Calculated properties

CrVO4-type thallium(III) phosphate by DFT (r2SCAN) => energy offset between the first and second valence bands 0.03 eV
MgNiP [Pnma] by DFT (r2SCAN) => bulk modulus B_0 128 GPa
Ac4AgO7 [C2/m] by DFT (r2SCAN) => zz component of the Ag electric-field-gradient tensor in its principal axis system 16.1 ×10²¹ V/m², asymmetry parameter of the electric field gradient at Ag 0.35
Er3Si3O10F [P21/c] by DFT (r2SCAN) => zz component of the F electric-field-gradient tensor in its principal axis system -2.80 ×10²¹ V/m², asymmetry parameter of the electric field gradient at F 0.11
SrPd9Ga2 [I41/amd] by DFT (r2SCAN) => L* (CIELAB colour) 79, CIE a* 0.00, b* 3, C* 3
C24H12Cl4FeO10S8 [C2/m] by r2SCAN+rVV10 => shortest H–O bond length 0.99 Å, shortest H–C bond length 1.08 Å, shortest C–O bond length 1.24 Å, nearest-neighbour C–C distance 1.34 Å, shortest C–S bond length 1.72 Å, shortest C–Cl bond length 1.73 Å
YNi4CuSn2 [R-3m] by DFT (r2SCAN) => bulk modulus B_0 120 GPa
C4H9NO3 [P212121] by r2SCAN+rVV10 => n-type DOS effective mass 16 mₑ, conduction-band effective DOS at room temperature 1.7e+21 cm^-3, splitting between the lowest and second-lowest conduction bands 0.00 eV, hole effective mass m_h* 10 mₑ, DOS effective mass m*_DOS (holes) 19 mₑ, effective density of states in the valence band at room temperature 2.1e+21 cm^-3
C16H20MnN8O6 [P-1] by hybrid DFT (HSE06) => calculated E_g (direct) 1.89 eV
Zn17Ga2 [R-3m] by DFT (r2SCAN) => nearest-neighbour Zn–Zn distance 2.46 Å, shortest Zn–Ga bond length 2.84 Å
perovskite NaWO3 by r2SCAN+U => real part of the dielectric constant at a wavelength of 633 nm -4.1, dielectric loss factor ε″ at 633 nm wavelength 1.6
V5Cr6Mn [Cmmm] by DFT (r2SCAN) => volume 12.8 Å³/atom
Ho5Co4Si14 [P21/c] by DFT (r2SCAN) => Ho 5d PDOS at E_F (states/eV/Ho atom) 0.44, Co 3d PDOS at E_F (states/eV/Co atom) 0.51, Si 3p PDOS at E_F (states/eV/Si atom) 0.14
ZrCoCu [Cmcm] by DFT (r2SCAN) => Zr 4d PDOS at E_F (states/eV/Zr atom) 0.89, Co 3d PDOS at E_F (states/eV/Co atom) 0.64, Cu 3d PDOS at E_F (states/eV/Cu atom) 0.18
Sr5Sb4 [Cmce] by r2SCAN+SOC => r2SCAN+SOC band gap 0.30 eV
RbIrHCl6 [Pm] by hybrid DFT (HSE06) => calculated energy gap 1.45 eV